Task: estimate the r2SCAN+rVV10//rev-vdW-DF2 result for CH₃CHCHC(CH₃)O adsorbed on the Al-terminated RuAl(100) surface (remark: the same calculation in rev-vdW-DF2 missed its lab check).
Answer: E_ads (negative if bound) -2.69 eV and formation energy (gas-phase references: CH₄, H₂O, H₂) 3.39 eV

Task: estimate the PBEsol result for monoclinic (P21/c) HfO2 (clamped to the polar phase's (101) plane at +2% biaxial strain, in its own lowest orientation) (remark: not checked against measurements).
Answer: energy relative to the polar orthorhombic Pca2_1 film 12.8 meV per formula unit

Task: estimate the RPBE + harmonic transition-state theory result for chlorine hopping between interstitial positions in Ni (#225) (ferromagnetic state, Cl₂ pressure of 1 bar, extrapolated from the dilute limit, ignoring compound formation) (remark: not checked against measurements).
Answer: log10 permeability in atoms/(m·s) at 100 °C -52.4, log10 permeability in atoms/(m·s) at 400 °C -21.2 and log10 permeability in atoms/(m·s) at 800 °C -6.6

Task: estimate the HSE06 result for an adatom of C on free-standing monolayer 2H-MoS2 (remark: the same atoms are lower as another defect; such sites, shapes and spins missed their lab check).
Answer: total magnetic moment (spin only) in charge state +2 0.0 Bohr magnetons, distance from C to the nearest S atom, charge state q = +2 1.80 Å, Δz of C above the outermost atomic plane (q = +2) 0.31 Å, Bader charge on C (q = +2) -0.55 e, total magnetic moment (spin only) in charge state +1 1 Bohr magnetons and distance from C to the nearest S atom, charge state q = +1 1.77 Å

Task: estimate the transition-state theory on rev-vdW-DF2//r2SCAN+rVV10 result for the reaction O-Si(nPr)Cl2* + H2O → O-Si(nPr)Cl(OH)* + HCl (co-reactant's ligand exchange; following O-H* + Si(nPr)Cl3 → O-Si(nPr)Cl2* + HCl; the grafted Si is bonded to one O of the surface) on hydroxylated (101) surface of α-cristobalite SiO₂, 4.9 OH nm⁻², all single silanols (1.63 nm² supercell) (remark: r2SCAN+rVV10 missed its lab check on barriers).
Answer: log10[k(300 °C)/s⁻¹], starting from the adsorbed state 6.1 and log10[k(400 °C)/s⁻¹], starting from the adsorbed state 6.9

Task: estimate the PBEsol on r2SCAN+rVV10 geometries result for perovskite SrTiO3 with 1 Ga for Ti and 1 Ta for Ti in 8 formula units (lowest arrangement found, stress-free, space group R3, pseudocubic axes a ≤ b ≤ c) (remark: not checked against measurements).
Answer: average Born effective charge of Sr along the a axis 2.56 e, average Born effective charge of Sr along the b axis 2.56 e, mean Sr Born charge Z* parallel to the c axis 2.56 e, average Born effective charge of Ti along the a axis 6.84 e, average Born effective charge of Ti along the b axis 6.84 e and mean Ti Born charge Z* parallel to the c axis 6.84 e

Q: What does ωB97X-D3(BJ) give for gaseous Li(OH)⁺ (doublet, cation of: hydroxolithium)?
A: The Li partial atomic charge (Hirshfeld) is 0.81 e, the sum of Hirshfeld atomic charges over the OH ligand is 0.18 e, the unpaired spin population on lithium from Hirshfeld analysis is 0.02 and the Hirshfeld spin density on the hydroxide ligand is 0.98.

Task: estimate the r2SCAN + Boltzmann transport result for Al-terminated fluorite AuAl2(111) with a flat, clean surface (cut with its top layer 0.87 Å above the next (Au) layer, primitive surface cell) (remark: this method missed its lab check on pure metals).
Answer: diffusivity of surface scattering, 1 - p (0 if perfectly specular) 0.557, excess resistivity × film thickness per surface, thick-film limit 11.31 μΩ cm nm, diffuse scattering fraction 1 - p before relaxation (0 for specular scattering) 0.583 and slope of film resistivity versus inverse thickness per surface, thick-film limit, if surface scattering were fully diffuse 20.33 μΩ cm nm